Calculated properties

tetragonal Zr2Zn in I4/mmm, no. 139, structure optimized with r2SCAN
functional: r2SCAN + Boltzmann transport with a constant mean free path
remark: this method missed its lab check; the lattice has imaginary phonons at 295 K in one or more functionals
nH(295 K) from the magnitude of the mean Hall coefficient: 4.11 ×10²² cm⁻³
μH/λ at 295 K (mean free path λ in nm): 1.28 cm²/(V s)

reaction Ni(tmeda)Cl2(g) + Si2H6(g) → NiSi(s) + tmeda(g) + SiCl2(g) + 3 H2(g), tmeda: tetramethylethylenediamine
functional: optB88-vdW//rev-vdW-DF2
remark: this method missed its lab check, putting depositions too far uphill
ΔE_rxn (electronic): -0.58 eV
ΔG at 200 °C with each gas at 1 bar: -2.72 eV
ΔG at 300 °C with each gas at 1 bar: -3.11 eV
ΔG at 400 °C with each gas at 1 bar: -3.51 eV

reaction GeOF2(g) + e⁻ → GeOF⁺(g) + F⁻(g) + e⁻
functional: CCSD(T)//ωB97X-D3(BJ)
remark: not checked against measurements
Eth (thermochemical, 0 K): 11.46 eV

splitting of adsorbed CO into adsorbed carbon and adsorbed O on Si-terminated TaSi2(10-12)
functional: harmonic transition-state theory on r2SCAN+rVV10//rev-vdW-DF2
remark: the same calculation in rev-vdW-DF2 missed its lab check on barriers
200 °C forward rate constant, log10(k/s⁻¹): 0.3
300 °C forward rate constant, log10(k/s⁻¹): 2.3
400 °C forward rate constant, log10(k/s⁻¹): 3.7
log₁₀ of the surface reaction probability per collision from the gas phase at 300 °C: -0.9

amorphous oxide with a metal composition of In:Ga:Zn = 3:1:1, O atom (bonded to 2 In and 1 Zn; 3.64 Å from the defect) at an O vacancy holding one H (charge +1; as H on metal; the missing O was bonded to 2 In and 1 Zn; nearest metals In at 1.9 Å, In at 2.2 Å, Zn at 3.0 Å, Ga at 3.2 Å and In at 3.7 Å)
functional: r²SCAN
remark: not checked against measurements; a learned potential made the glass; includes a lasting rearrangement of the glass; without the cell's charged background, about 0.2 eV higher per unit of positive charge; with the core hole its sign may differ
initial-state O 1s core-level binding energy shift relative to the O average in the defect-free film: -0.37 eV
change in the atom's initial-state O 1s binding energy on introducing the defect: 0.00 eV

Si(100)-(2×1), with one H on each dimer atom, reaction Si-H* + Hf(OMe)4 → Si-Hf(OMe)3* + MeOH (ligand exchange on a hydrogen-ended surface), 1.18 nm² cell
functional: rev-vdW-DF2//r2SCAN+rVV10
remark: not checked against measurements
forward reaction barrier from the adsorbed state: 1.07 eV
apparent activation energy (TS relative to the separated reactants): 0.63 eV
ΔE‡_rev (adsorbed products): 0.65 eV
energetic span of the reaction path, desorption included (largest rise from any state to a later one): 1.15 eV

t-HfO2:Gd (P42/nmc) with 12.5% Gd on the cation sublattice and 3.12% charge-compensating V_O on the O sublattice, lattice-matched to the polar phase's (001) plane under +2% biaxial strain, own minimum-energy orientation, cation disorder from a single Hf28Gd4O62 SQS
functional: r2SCAN+rVV10
remark: not checked against measurements; the tetragonal cell is distorted, and is tetragonal only on average
average high-frequency dielectric constant ε∞: 4.55

dissociative electron attachment to gas-phase CH2Cl yielding Cl⁻ and CH2
functional: PBE0-D3(BJ)//ωB97X-D3(BJ)
remark: not checked against measurements
Eth (thermochemical, 0 K): 0.60 eV

gaseous IrMeCl, name: chloro(methyl)iridium
functional: r2SCAN-D4//ωB97X-D3(BJ)
remark: not checked against measurements; includes a large, rough spin-orbit shift; a ground state's spin is unsure
EA (adiabatic, to the rearranged anion): 2.49 eV

gaseous AlH2(NMe2), name: (dimethylamido)dihydridoaluminium
functional: CCSD(T)//ωB97X-D3(BJ)
remark: not checked against measurements; the ion is at best metastable
EA (adiabatic): -0.04 eV
vertical electron detachment energy of the anion: 0.57 eV

clean Mo(110), reaction benzotriazole → C6H4N3* + H* (by C-H scission), simulation cell cross-section 1.12 nm²
functional: r2SCAN+rVV10
dTS(C–H) of the bond cleaved in the reaction: 1.59 Å
lower bound on the imaginary frequency along the reaction coordinate at the transition state: 1182 1/cm

the reaction Mo(NH3)(CO)* → Mo(NH2)(CO)* + H* on Mo/N-terminated β-Mo2N(001)
functional: r2SCAN+rVV10//rev-vdW-DF2
remark: the same calculation in rev-vdW-DF2 missed its lab check
transition-state energy relative to the adsorbed reactant: 1.08 eV